Simulation summary

crystal; symmetry; system; method; remark; result
V_O defect in amorphous SnO2; -; mean over sites; DD-PBE0; "a learned potential made the glass; not checked against measurements"; minimum single-hop barrier for vacancy migration, q = +2 0.79 eV
a-InGaZnO (In:Ga:Zn = 1:2:1); -; "O atom (bonded to 1 In and 2 Ga; 3.23 Å from the defect) at an O vacancy (charge +2; the missing O was bonded to 1 In and 2 Ga; nearest metals Ga at 2.0 Å, In at 2.4 Å, Ga at 3.0 Å, Ga at 3.1 Å and Ga at 3.2 Å)"; LAK on r2SCAN geometries; "such values missed their lab check; a learned potential made the glass"; ¹⁷O quadrupole coupling constant (C_Q) 3.79 MHz
one Ni adatom at the triangular-microfaceted B step of the Pd(111) surface; -; -; PBEsol; the same calculation in r2SCAN+rVV10 missed its lab check on barriers; "upper-terrace surface diffusion activation energy, hop mechanism 0.147 eV; hop barrier for an adatom attached at the step's foot, moving along the step 0.394 eV; step-edge crossing barrier for a downward hop, referenced to the adatom at the upper edge 0.737 eV; E_ES (hopping), descent saddle relative to terrace saddle 0.605 eV; energy barrier for an adatom at the upper step edge to descend by exchange with a step-edge atom 0.239 eV; Schwoebel barrier for exchange at the step edge (descent saddle less terrace saddle) 0.107 eV"
amorphous Ga-Zn-O with Ga:Zn = 1:2; -; "H atom (neighbours Zn at 1.70 Å (which has 3 O), Ga at 1.72 Å (4 O); nearest O at 2.50 and 2.55 Å) at interstitial H (charge -1; as H on metal; nearest metals Zn at 1.7 Å, Ga at 1.7 Å, Ga at 2.7 Å, Zn at 2.8 Å and Zn at 3.1 Å)"; LAK on r2SCAN geometries; "such values missed their lab check, which had only other elements; a learned potential made the glass; usually not the lowest form at this charge"; "²H C_Q 0.067 MHz; electric field gradient asymmetry parameter 0.22"
monoclinic ZrO2; P21/c; Ga on Zr's site, charge 0, spin 1/2, about C1 symmetry, nucleus: Zr with 7 O at 2.03 to 2.28 Å, 2.28 Å from the atom with the most spin; HSE06; "a lower, rearranged state exists; the isotropic part is numerically unsure by about 3 MHz; the isotropic part lacks core polarization"; "⁹¹Zr hyperfine interaction tensor eigenvalue closest to zero 8.89 MHz; ⁹¹Zr hyperfine interaction tensor eigenvalue of second-largest magnitude 9.40 MHz; ⁹¹Zr hyperfine interaction tensor eigenvalue of greatest magnitude 11.0 MHz"
B1 MgO; -; Ga dopant on a Mg site, charge 0, spin 1/2, about Oh symmetry, nucleus: Mg with 6 O at 2.10 to 2.11 Å, 2.99 Å from the atom with the most spin, mean of 12 alike; DD-PBE0 on HSE06 geometries; "this charge is never the stable one; the isotropic part lacks core polarization"; "²⁵Mg Fermi contact term a_iso -0.62 MHz; b(²⁵Mg) = (A∥ − a)/2 -0.09 MHz"
α-cristobalite SiO2(101) with 4.9 single silanols per nm²; -; band of the O-H stretch of hydrogen-bonded OH bonded to Si (one mode per cell) at the reacting site before the step O-HfCl3* + H2Se → O-HfCl2(SeH)* + HCl (earlier: HfCl4 binds at O-H and loses Cl as HCl), 1.6 nm² cell; r2SCAN+rVV10; "such values missed their lab check in r2SCAN+rVV10; rough for a hydrogen-bonded group"; band position with Morse anharmonic correction 3417 cm⁻¹
baddeleyite-type HfO2; -; H-Zr pair (H_i–Zr_Hf), charge 0, spin 1/2, about C1 symmetry, nucleus: Zr with 7 O at 2.14 to 2.25 Å and 1 H at 2.34 Å, part of the defect and with the most spin; DD-PBE0 on HSE06 geometries; "not checked against measurements; this charge is never the stable one"; quadrupolar coupling constant of ⁹¹Zr 18.7 MHz